Simulation summary

| formula | system | functional | remark | ⁶⁷Zn quadrupole coupling constant (C_Q) [MHz] | asymmetry η_Q of the quadrupole coupling tensor |
|---|---|---|---|---|---|
| a-InGaZnO4 (low density, 5.24 g/cc) | Zn atom (bonded to 4 O at 1.87 to 2.10 Å), defect-free, melt-quenched sample 7 | r²SCAN | such values missed their lab check; a learned potential made the glass | -29.9 | 0.24 |